First-principles data

Task: estimate the PBEsol result for RbAg3Te2 [#164] ((0001) biaxial strain, ε = -0.8%).
Answer: frequency of the lowest Γ-point optical mode (negative values denote imaginary frequencies) 36.07 cm⁻¹, mean electronic dielectric constant ε_∞ 6.139, static refractive index n(0) averaged over directions 2.478 and optical anisotropy Δn (n_e − n_o) -0.189

Task: estimate the r2SCAN result for PdGeTe [Pmn21].
Answer: volume 21.8 Å³/atom

Task: estimate the r2SCAN-L result for MoNi2 [#227].
Answer: ΔE_f 0.00 eV per atom

Task: estimate the PBEsol result for Pt5Al [#65].
Answer: ΔE_f -0.47 eV per atom

Task: estimate the WC+SOC result for anti-NiAs-type NbN (+1.5% strain applied along the [1-100] axis).
Answer: density of states within about 0.2 eV of the Fermi energy 0.213 states/eV per atom and mean magnitude of the group velocity on the Fermi surface 4.491 10⁵ m/s

Task: estimate the r2SCAN+SOC result for YSc3Ga2N6 [#10].
Answer: calculated minimum direct energy gap 0.938 eV

Task: estimate the TASK result for Cs4Sn3PbSb4 [#156] (-2.4% biaxial (10-10) strain at constant perpendicular cell length).
Answer: calculated energy gap 0.74 eV

Q: What does rVV10 give for SnCl2 [C2/m] (-1.2% biaxial strain in the (100) plane)?
A: The frequency of the lowest Γ-point optical mode (negative values denote imaginary frequencies) is 26.06 cm⁻¹.